PBEsol ΔSCF on r2SCAN geometries predicts that arsenic incorporated on the oxygen sublattice (As(O)) in quartz (SiO2) [P3221, No. 154] (charge -1, atom: As with 2 Si at 2.18 to 2.19 Å, part of the defect) (remark: such values missed their lab check) has an As 3d BE shift referenced to the arsenic-on-silicon defect with charge +1 of -8.45 eV.

ωB97M-V//ωB97X-D3(BJ) gives the gas-phase dissociation Me2SO2 → CH3SO2 + CH3 (parent molecule: dimethyl sulfone) (remark: not checked against measurements) a bond dissociation energy D_0 of 3.01 eV.

r²SCAN gives carbon in an interstitial position (C(i)) in AlCo [Pm-3m, No. 221] (most favorable position, C surrounded by 2 Co and 4 Al atoms) (remark: run without spin, though r2SCAN would give the crystal moments) a net Bader charge of carbon of -1.97 e and a V_Bader(C) of 11.5 Å³.

ωB97M-V//ωB97X-D3(BJ) gives gaseous ZrCpMe2⁻ (anion of: (cyclopentadienyl)dimethylzirconium) (remark: a ground state's spin is unsure) a lowest-energy spin multiplicity of 1.

ωB97M-V//ωB97X-D3(BJ) predicts that MoO⁺ → Mo⁺ + O in the gas phase (remark: not checked against measurements; a ground state's spin is unsure) has a 0 K dissociation energy of 4.55 eV.

RPBE//rev-vdW-DF2 gives cyclo[C(CH2CH3)(SiI2)CHCHCHCH] adsorbed on Si-terminated IrSi(011) (axes b < a < c) (remark: the same calculation in rev-vdW-DF2 missed its lab check) a ΔE_form (ref. CH4(g), SiH4(g), HI(g), H2(g)) of 5.95 eV.

r2SCAN+rVV10 gives the reaction Pb (adatom) + Si (top layer) → Pb (top layer) + Si (adatom) (incorporation of an adatom) on clean strained-Si (001) surface (2×1, +1.5% in-plane strain) (A = 2.44 nm² per surface cell) an average Pb-surface bond length for an adsorbed Pb atom of 2.94 angstrom and a mean lead–host bond length with lead in the outermost layer of 2.77 angstrom.

transition-state theory on r2SCAN+rVV10 gives the reaction PhCOOH → C7H5O2* + H* (by O-H scission; PhCOOH = benzoic acid) on a-Al2O3 with a surface OH coverage of 7.2 per nm² (in-plane cell area 1.11 nm², pressure of the gas 10 Pa) (remark: this method missed its lab check on sticking probabilities; includes a surface proton's move; one patch of a glass that a learned potential made; other bonds change too; the product can fall back, so it assumes a further step that takes 1 s; the slab has a lower form) a log10 of the net turnover frequency in s⁻¹ at 150 °C, neglecting competing reactions of 0.2, a log10 of the net turnover frequency in s⁻¹ at 250 °C, neglecting competing reactions of 0.2, a log10 of the net turnover frequency in s⁻¹ at 350 °C, neglecting competing reactions of -1.3 and a log10 of the net turnover frequency in s⁻¹ at 450 °C, neglecting competing reactions of -3.1.

HSE06 on r2SCAN geometries predicts that an O atom (bonded to 4 Zn; 3.01 Å from the defect) at an O vacancy holding two H (charge +2; as one H on metal and a hydroxyl; the missing O was bonded to 4 Zn; nearest metals Zn at 2.1 Å, Zn at 2.2 Å, Zn at 2.3 Å, Zn at 2.8 Å and Zn at 3.7 Å) in amorphous Ga-Zn mixed oxide with a molar Ga-to-Zn ratio of 1:5 (remark: such values missed their lab check; a learned potential made the glass) has a ¹⁷O quadrupole coupling C_Q (eQV_zz/h) of -2.53 MHz.

RPBE predicts that the Ti adatom on Si/Ti-terminated Mn5Si3-type Ti5Si3(10-11) (ideal cut, lowest-energy termination) (remark: the same calculation in r2SCAN missed its lab check on pure metals' adatoms; uses lower magnetic states in which it wasn't relaxed; the path runs obliquely to this direction) has an E_m (∥ [010]) of 1.22 eV, an E_a of diffusion ∥ [010], formation energy included, stoichiometric crystal at 300 °C of 1.49 eV, an activation energy for migration across [010] of 1.22 eV and an activation energy Q for diffusion transverse to [010], formation plus migration, at exact stoichiometry and 300 °C of 1.49 eV.

RPBE//r2SCAN+rVV10 gives the reaction GeH4(g) + H* → GeH3* + H2(g) (exchange with a surface group; the molecule's H atom bonds to the surface group's H atom, and the rest of the molecule stays on the surface) at a surface Ga atom on H/GaN(0001) (fractional H surface coverage 0.75, slab supercell with 1.05 nm² surface area per side) (remark: not checked against measurements) an E_a from the adsorbed state of 1.47 eV, a TS energy vs. separated reactants of 1.40 eV and a reverse barrier height with respect to the products in their adsorbed state of 1.38 eV.

r²SCAN gives a Zn atom (bonded to 4 O; 2.80 Å from the defect) at an O vacancy holding two H (charge +2; as one H on metal and a hydroxyl; the missing O was bonded to 1 In, 1 Ga and 2 Zn; nearest metals In at 2.0 Å, Zn at 2.2 Å, Zn at 2.4 Å, Ga at 2.6 Å and Zn at 3.5 Å) in a-InGaZnO (In:Ga:Zn = 1:1:2) (remark: such values missed their lab check; a learned potential made the glass; includes a lasting rearrangement of the glass) a ⁶⁷Zn quadrupolar coupling constant C_Q of 10.0 MHz and a quadrupolar asymmetry parameter η_Q of 0.40.